DFT results

[r2SCAN with half a core hole] amorphous InGaZnO4 (cooled at 3 K/ps), mean spectrum of 8 random O atoms, defect-free, quenched sample 4, 1 eV broadening, energy scale calibrated to ZnO's measured peak (remark: such values missed their lab check; a learned potential made the glass): onset of the O K-edge absorption (where the cross-section reaches 0.25 Mb) = 532.13 eV, centroid of the O K-edge absorption (over 528 to 548 eV) = 538.88 eV, peak energy of the O K-edge absorption (the only peak) = 536.7 eV